Computed values

Formula & Space group & Functional & Result \\
\hline
cubic AgCl6Cs2In & - & an optimally tuned hybrid (PBE-based, with a spin-orbit correction) & computed excess of the least direct gap over the band gap, by the optimally tuned hybrid 0.00 eV \\
NaY(CO$_{3}$)$_{2}$ & R-3c & an optimally tuned hybrid (PBE-based, with a spin-orbit correction) & computed excess of the least direct gap over the band gap, by the optimally tuned hybrid 0.37 eV \\
wurtz-kesterite Li$_{2}$ZnGeSe$_{4}$ & - & an optimally tuned hybrid (PBE-based, with a spin-orbit correction) & computed excess of the least direct gap over the band gap, by the optimally tuned hybrid 0.13 eV \\
LaScSe$_{3}$ & Pnma & an optimally tuned hybrid (PBE-based, with a spin-orbit correction) & computed excess of the least direct gap over the band gap, by the optimally tuned hybrid 0.00 eV \\
Rb$_{2}$Te & P6$_{3}$/mmc & an optimally tuned hybrid (PBE-based, with a spin-orbit correction) & computed excess of the least direct gap over the band gap, by the optimally tuned hybrid 0.00 eV \\
LaTh$_{2}$O$_{4}$N & R3m & an optimally tuned hybrid (PBE-based, with a spin-orbit correction) & computed excess of the least direct gap over the band gap, by the optimally tuned hybrid 0.00 eV \\
K$_{2}$SnAs$_{2}$S$_{6}$ & P-3 & an optimally tuned hybrid (PBE-based, with a spin-orbit correction) & computed excess of the least direct gap over the band gap, by the optimally tuned hybrid 0.29 eV \\
BeB$_{2}$O$_{3}$F$_{2}$ & R3 & an optimally tuned hybrid (PBE-based) & computed excess of the least direct gap over the band gap, by the optimally tuned hybrid 0.06 eV; tuned share of exact exchange at short range 38.2 %; spread of the Wannier function that it's tuned on 0.76 Å² \\
Li$_{2}$BaGeS$_{4}$ & I-42m & an optimally tuned hybrid (PBE-based, with a spin-orbit correction) & computed excess of the least direct gap over the band gap, by the optimally tuned hybrid 0.00 eV \\
defect chalcopyrite CdAl2Te4 & I-4 & an optimally tuned hybrid (PBE-based, with a spin-orbit correction) & computed excess of the least direct gap over the band gap, by the optimally tuned hybrid 0.02 eV \\
Mg$_{3}$WN$_{4}$ & Pmn2$_{1}$ & an optimally tuned hybrid (PBE-based, with a spin-orbit correction) & computed excess of the least direct gap over the band gap, by the optimally tuned hybrid 0.11 eV \\
TlPbI3 & Cmcm & an optimally tuned hybrid (PBE-based, with a spin-orbit correction) & computed excess of the least direct gap over the band gap, by the optimally tuned hybrid 0.00 eV \\